According to N12, In$_{4}$NP$_{2}$Bi [Pmm2] (remark: doubtful: differences from other cells or methods may come from unequal k-meshes, smearings or other settings; without LO-TO splitting) has a highest zone-center phonon frequency of 404 cm-1.
According to MACE-MPA-0 (machine-learned potential), K2Ag2TiSe4 [C222] (remark: without LO-TO splitting) has a highest zone-center phonon frequency of 286 cm-1.
According to GGA-PBEsol, Cu$_{2}$CdSiSeTe$_{3}$ [Cm] (uniaxial strain ∥ [100]: -3%) (remark: without LO-TO splitting) has a highest zone-center phonon frequency of 370 cm-1.
At the GGA-PBEsol level, LiScRhSb [F-43m] (remark: without LO-TO splitting) shows a highest zone-center phonon frequency of 379 cm-1.
According to GGA-PBEsol, YCo$_{4}$Ga [F-43m] (uniaxial strain ∥ [001]: -3%) (remark: without LO-TO splitting) has a highest zone-center phonon frequency of 324 cm-1.
According to r²SCAN, AgZn$_{2}$InSe$_{4}$ [I-42m] (using the AgZn$_{2}$InS$_{4}$ cell parameters) (remark: without LO-TO splitting) has a highest zone-center phonon frequency of 271 cm-1.
According to GGA-PBEsol, VSi$_{2}$ [P6$_{2}$22] (using the HfSi$_{2}$ cell parameters) (remark: without LO-TO splitting) has a highest zone-center phonon frequency of 281 cm-1.
At the GGA-PBEsol level, ZnSc2InN [P4/mmm] (remark: without LO-TO splitting) shows a highest zone-center phonon frequency of 412 cm-1.